Calculated properties

[PBE] Ta2ZrC3(10-10) surface in P-3m1, film thickness 11.0 Å (remark: doubtful: it includes the strain energy of another functional's geometry): E_surf = 3.6 J m-2
[MACE-MPA-0 (machine-learned potential)] ordered PtGe0.5Si0.5(100) surface in Pmn21, film thickness 3.7 Å: E_surf = 0.9 J m-2